formula; system; theory; remark; Arrhenius activation energy of molecular desorption at 250 °C [eV]; log10 of the pre-exponential factor for molecular desorption in s⁻¹ at 250 °C; log10 of the molecular desorption rate constant in s⁻¹ at 150 °C; log10 of the molecular desorption rate constant in s⁻¹ at 250 °C; log10 of the molecular desorption rate constant in s⁻¹ at 350 °C; log10 of the molecular desorption rate constant in s⁻¹ at 450 °C
amorphous SiO2 surface bearing 4.1 OH groups per nm²; trihydrido(trimethylamine)aluminium adsorbed, 1.45 nm² cell; transition-state theory on r2SCAN+rVV10; "not checked against measurements; one patch of a glass that a learned potential made; the slab has a lower form"; 1.04; 16.8; 4.4; 6.8; 8.4; 9.5